crystal  system  functional  shortest bond from adsorbate F to surface La [Å]
F2 adsorbate on a bare hexagonal La2O3(0001) slab  coverage 0.83 per nm², reacted: split into 2 × F (on La), 1 F-F bond opened  r²SCAN+rVV10  2.33